Ga1 Mg1 Ru1 (Pmmm), biaxial ε_∥ = +1.6%, (100) plane; r2SCAN; longest Ru–X distance (X = first-shell neighbor): 2.909 Å; out-of-plane strain normal to (100): -1.395 %
ZrSHCl (R3m), +2.4% uniaxial strain along [1-100]; HSE06+D3(BJ); volume per atom: 16.3 Å^3/atom
S2 Se2 Te2 Zr3 (Cm); MN15-L; N(E) within ~0.4 eV of E_F: 0.198 states/eV per atom
Al1 Ca2 La1 N1 (P4/mmm), using the Ca2LaInN cell parameters; rev-vdW-DF2; N(E) within ~0.2 eV of E_F: 1.033 states/eV per atom